DFT results

Within DFT-HSE06, the (102) surface plane of zinc tetracyanonickelate(II) (P4$_{2}$/mcm, #132) (outermost layer N (out of CN), subsurface C (out of CN) and CN, from the bulk band edges) is found to have a CBM depth below vacuum of 2.79 eV.

Within r2SCAN+rVV10, the (100) surface of rock-salt LaP (Fm-3m) (ending in LaP over LaP) is found to have a workfunction of 3.84 eV.

Within DFT-r2SCAN, silicon dissolved at low concentration in WFeB (Pnma, #62) (remark: it replaces B; with a chemical potential of -0.95 eV for the replaced atom) is found to have a solution energy E$_{sol}$ (elemental solute reference) of 0.11 eV.

The Se$_{P}$ defect in fibrous red phosphorus (P-1, #2) (2i, frac. coords. 0.29 0.37 0.33, growth conditions minimizing the defect's E$_{form}$) was studied in r2SCAN+rVV10 with HSE06 band edges, where its defect formation energy at mid-gap equals 0.81 eV.

The (111) surface of CuGeF6 (P-1) (ending in F over 2 F, from the bulk band edges) was studied in DFT-HSE06, where its VBM depth below vacuum equals 10.21 eV.

Within DFT-r2SCAN, Zr$_{3}$NiPt$_{2}$ZnAl$_{2}$(011) (Amm2, #38) (outermost layer a half layer of Zn, subsurface Pt) is found to have a workfunction of 4.49 eV.

La$_{4}$Cu$_{3}$MoO$_{12}$(100) (P2$_{1}$/m, #11) (outermost layer 4 O, subsurface 2 Cu, from the bulk band edges) was studied in DFT-r2SCAN, where its VBM depth below vacuum equals 5.49 eV.

CsTiBr$_{3}$(20-1) (C2/m, #12) (outermost layer a half layer of Br, subsurface Ti, from the bulk band edges) was studied in r2SCAN+U+rVV10, where its CBM depth below vacuum equals 3.48 eV.

KAuS$_{5}$(010) (Ibam, #72) (outermost layer S, subsurface 2 S and AuS$_{2}$, from the bulk band edges) was studied in DFT-HSE06, where its VBM depth below vacuum equals 6.49 eV.

Within DFT-r2SCAN, an O$_{As}$-Sn$_{Ga}$ pair in gallium(III) arsenide (remark: the host may rearrange around O_As(-1)) is found to have a binding energy E$_{b}$ ((O$_{As}$–Sn$_{Ga}$)$^{0}$ formed from O$_{As}^{-1}$ + Sn$_{Ga}^{+1}$, positive = bound) of 1.16 eV.

Within r2SCAN+rVV10, Ba2SrZn2Ge2 (R-3m) is found to have a single-layer total magnetization of 1.96 μB per formula unit, a monolayer thickness excluding van der Waals radii of 9.08 Å, a strain ε of the layer when freed from the bulk of 0.3 %, a bulk layer spacing d of 13.44 Å and a shortest distance between atoms in adjacent layers of 4.96 Å.

ordered Hf$_{0.5}$Zr$_{0.5}$O$_{2}$(102) (P-4m2, #115) (outermost layer a half layer of O, subsurface a half layer of O and Zr, from the bulk band edges) was studied in DFT-r2SCAN, where its CBM depth below vacuum equals 3.41 eV.